Simulation summary

Formula	Symmetry	System	Functional	Remark	Result
Ca₅Ge₂P₆	#55	for T = 600 K	r2SCAN	-	phonon frequency at which cumulative κ_lat reaches 50% of the total 67 cm-1; phonon frequency at which cumulative κ_lat reaches 90% of the total 160 cm-1
SrCuP	#194	-	r2SCAN with spin–orbit coupling	The undoped crystal's own electrons and holes change the coefficient by 10 μV/K or more up to 10²⁰ per cm³ at 300 K, up to 10²⁰ at 600 K and up to 10²⁰ at 900 K, and the second set's often at heavier doping and lower temperature too. Those values hang on the overlap, and on giving electrons and holes the same relaxation time. r2SCAN can close a real gap. HSE06 gives these bands a gap of 0.35 eV	σ_aa/τ at zero doping and T = 300 K 11 ×10¹⁸ per Ω m s; σ_aa/τ at zero doping and T = 600 K 18 ×10¹⁸ per Ω m s; σ_aa/τ at zero doping and T = 900 K 25 ×10¹⁸ per Ω m s; intrinsic σ/τ along c at 300 K 2.3 ×10¹⁸ per Ω m s; intrinsic σ/τ along c at 600 K 3.6 ×10¹⁸ per Ω m s; intrinsic σ/τ along c at 900 K 5.1 ×10¹⁸ per Ω m s